DFT results

According to r2SCAN+rVV10, a perovskite (SrTiO₃)_4 cell with La occupying 1 and Li occupying 1 of the Sr positions (space group Cm, lowest-energy configuration sampled, fully relaxed at zero pressure) (remark: not checked against measurements) has a mean bond length of Ti of 1.933 Å, a shortest bond of Ti of 1.818 Å, an effective coordination number of Ti of 5.5, a largest displacement of Ti from its ideal site of 0.19 Å and a largest displacement of O from its ideal site of 0.41 Å.

At the DFT-HSE06 level, low-density a-InGaZnO₄ (4.75 g/cm³) with interstitial H (structure 4, 168 atoms per cell, E_F = E_C, μ = ½E(H₂)) (remark: a learned potential made the glass; the activation energy is too high, to judge by measurements) shows a lowest formation energy plus long-range migration barrier (charge +1) of 0.56 eV.

At the RPBE level, a 6-atom Au cluster on Cu(100) (unreacted with the surface) (remark: the same calculation in r2SCAN+rVV10 missed its lab check; a larger cell may hold a lower, longer shape) shows an energy of the heaped or upright form less the flat-lying form of 0.62 eV.

At the DFT-r2SCAN level, an O atom (bonded to 2 Ga and 1 Zn; 2.93 Å from the defect) at an O vacancy (charge +2; the missing O was bonded to 1 In, 2 Ga and 1 Zn; nearest metals Ga at 2.4 Å, Zn at 2.5 Å, In at 2.5 Å, Ga at 2.8 Å and Ga at 3.6 Å) in amorphous oxide with a metal composition of In:Ga:Zn = 1:2:1 (remark: such values missed their lab check; a learned potential made the glass) shows a quadrupole coupling C_Q of ¹⁷O of 4.48 MHz and a field-gradient asymmetry η of 0.56.

According to HSE06-D3(BJ)//r2SCAN+rVV10, the reaction Ga(CH3CN)2* + 3 F* → Ga vacancy + GaF3(CH3CN)2(g) at a top Ga atom (originally bonded to 3 F and 2 O) on fluorinated β-Ga2O3(010), with 11.6 F per nm² (1.37 nm² cell) (remark: not checked against measurements; a state may be metastable; the surface is metastable, as it has a lower form) has a desorption energy of the etch product of 4.61 eV.

At the DFT-r2SCAN level, substitutional Be on the Ga site at the As-core 90° Shockley partial in GaAs [F4̄3m] (Burgers vector 1/6⟨112⟩, line along ⟨110⟩, glide plane (111), core structure: glide set, with the double-period reconstruction, one defect per 16.0 Å of line) (remark: this method missed its lab check in Si; includes the potential of a charged line, which depends on the cell) shows a binding energy to the dislocation (positive if they attract, charge -1) of 0.39 eV.

According to r2SCAN + harmonic transition-state theory, a Ge•(Si₂Ge) dangling bond near the relaxed Si₀.₅Ge₀.₅(001)/SiO₂ boundary (1.4 Å into the Si0.5Ge0.5 from interface 1, total charge 0, reaction: Ge-H → bare Ge + H in a nearby bond) (remark: one path at one site in one model; only H's modes are counted; no tunnelling; the same calculation in HSE06 missed its lab check) has a kinetic isotope effect on the forward rate, hydrogen over deuterium (at 125 °C) of 2.0, a kinetic isotope effect on the forward rate, hydrogen over deuterium (at 400 °C) of 1.7, a kinetic isotope effect on the reverse rate, hydrogen over deuterium (at 125 °C) of 1.7 and a kinetic isotope effect on the reverse rate, hydrogen over deuterium (at 400 °C) of 1.5.

According to r2SCAN+rVV10, a free-standing brookite TiO₂(010) slab with 6 cation layers (bare slab, Miller indices for a 9.2 × 5.4 × 5.1 Å cell) (remark: not checked against measurements) has a surface stress along the cell's 5.12 Å edge (positive if tensile) of 0.74 N/m, a surface stress perpendicular to the cell's 5.12 Å edge (positive if tensile) of -2.24 N/m and a magnitude of the shear surface stress along the cell's 5.12 Å edge of 0.00 N/m.